tetragonal ZrTiAu8 (space group P4/m) / BEEF-vdW / formation energy: -0.30 eV/atom
rhombohedral LiYSSe (space group R3m) / RPA@r2SCAN / formation energy: -2.08 eV/atom